Computed values

monoclinic HoP3O9 in No. 9; DFT-r2SCAN; electron band mass: 0.55 mₑ
orthorhombic LiMoO6As in No. 33; DFT-r2SCAN; Mo 4d electron count per atom (filled states): 3.4; molybdenum 4d band centre (filled states only, valence band top at zero): -3.92 eV; As 4s electron count per atom (filled states): 0.5; arsenic 4s band centre (filled states only, valence band top at zero): -8.59 eV; As 4p electron count per atom (filled states): 1.2; arsenic 4p band centre (filled states only, valence band top at zero): -4.76 eV
rhombohedral Au2PtPd2 in No. 166; DFT-r2SCAN; size of the spin moment per palladium atom with spin-orbit interaction included: 0.11 μ_B; size of the spin moment per platinum atom with spin-orbit interaction included: 0.14 μ_B
Zr2IrAu in Amm2; DFT-r2SCAN; density of states at the Fermi level with spin-orbit coupling: 0.59 per eV per atom